Simulation summary

Task: estimate the the study of doping limits (r²SCAN, against HSE06's band edges) result for In2CdCu2Se5 (Cm).
Answer: n-type doping limit below the conduction-band bottom -0.24 eV and p-type doping limit above the valence-band top 0.07 eV

Task: estimate the the study of doping limits (r²SCAN, against HSE06's band edges) result for CrSr3N4 (Pbca).
Answer: n-type doping limit below the conduction-band bottom -0.73 eV, p-type doping limit above the valence-band top 0.74 eV and lower doping limit -0.73 eV

Task: estimate the the study of doping limits (r²SCAN+rVV10, against HSE06's band edges) result for CdBiS2Br (C2/m).
Answer: n-type doping limit below the conduction-band bottom 0.58 eV and p-type doping limit above the valence-band top 0.88 eV

Q: What does the study of doping limits (r²SCAN+rVV10, against HSE06's band edges) give for HgZn3Te4 (Pmn21)?
A: The n-type doping limit below the conduction-band bottom is 0.471 eV and the p-type doping limit above the valence-band top is -0.59 eV.

Task: estimate the the study of doping limits (r²SCAN, against HSE06's band edges) result for CdBeGe2P4 (I-4).
Answer: n-type doping limit below the conduction-band bottom 0.161 eV and p-type doping limit above the valence-band top 0.25 eV

Q: What does the study of doping limits (r²SCAN, against HSE06's band edges) give for Sr8Ga8O19 (Cm)?
A: The n-type doping limit below the conduction-band bottom is 0.72 eV and the p-type doping limit above the valence-band top is 1.62 eV.

Q: What does the study of doping limits (r²SCAN+rVV10, against HSE06's band edges) give for ordered ZnSe0.5S0.5 (P-4m2)?
A: The n-type doping limit below the conduction-band bottom is 0.05 eV, the p-type doping limit above the valence-band top is -0.45 eV and the lower doping limit is -0.45 eV.

Task: estimate the the study of doping limits (r²SCAN+rVV10, against HSE06's band edges) result for ordered CdGeAs1.5P0.5 (C2).
Answer: n-type doping limit below the conduction-band bottom -0.36 eV and p-type doping limit above the valence-band top -0.24 eV

Task: estimate the the study of doping limits (r²SCAN, against HSE06's band edges) result for Al2GeO5 (Cmcm).
Answer: n-type doping limit below the conduction-band bottom 2.24 eV and p-type doping limit above the valence-band top 2.23 eV

Q: What does the study of doping limits (r²SCAN, against HSE06's band edges) give for SnLaSbO6 (P312)?
A: The n-type doping limit below the conduction-band bottom is 0.79 eV and the p-type doping limit above the valence-band top is 2.92 eV.

Task: estimate the the study of doping limits (r²SCAN, against HSE06's band edges) result for melilite-type ZnSr2Ge2O7.
Answer: n-type doping limit below the conduction-band bottom 0.35 eV and p-type doping limit above the valence-band top 1.76 eV

Task: estimate the the study of doping limits (r²SCAN, against HSE06's band edges) result for CuBaSeF (P4/nmm).
Answer: n-type doping limit below the conduction-band bottom 1.82 eV

Q: What does the study of doping limits (r²SCAN+rVV10, against HSE06's band edges) give for stannite-type CdCu2SiTe4?
A: The n-type doping limit below the conduction-band bottom is 0.773 eV and the p-type doping limit above the valence-band top is -0.08 eV.

Task: estimate the the study of doping limits (r²SCAN+rVV10, against HSE06's band edges) result for wurtzite AlN (P63mc).
Answer: n-type doping limit below the conduction-band bottom -0.21 eV, p-type doping limit above the valence-band top 0.14 eV and higher doping limit 0.14 eV

Q: What does the study of doping limits (r²SCAN, against HSE06's band edges) give for AlSbB2O6 (C2)?
A: The n-type doping limit below the conduction-band bottom is 1.38 eV.

Task: estimate the the study of doping limits (r²SCAN+rVV10, against HSE06's band edges) result for chalcopyrite CdSiAs2 (I-42d).
Answer: n-type doping limit below the conduction-band bottom 0.12 eV and p-type doping limit above the valence-band top -0.35 eV